1. Ag2SiS3 (#36), Si-site Sn, site fraction 1/6: r²SCAN substitution energy 0.96 eV